Computed values

Task: estimate the r²SCAN+rVV10 with HSE06 band edges result for the GaP(110)/La2Zr2O7(110) interface.
Answer: VBO (GaP − La2Zr2O7) 2.72 eV and CBO (GaP − La2Zr2O7) -0.618 eV

Q: What does r2SCAN meta-GGA give for trigonal Mg11Cu2S12 [P-3m1, trigonal]?
A: The calculated minimum direct band gap is 2.40 eV.

Task: estimate the r²SCAN with hybrid band edges result for the GaN/Si0.8Zr0.2O2 interface (remark: a learned potential made the glass).
Answer: VBO (GaN − Si0.8Zr0.2O2) 2.33 eV

Task: estimate the r²SCAN+rVV10 result for the LiF(100)/Cu2CdSnS4(001) interface.
Answer: separation work 0.310 J m⁻², closest atomic contact across the interface 2.43 Å and interface dipole (ID) -0.589 eV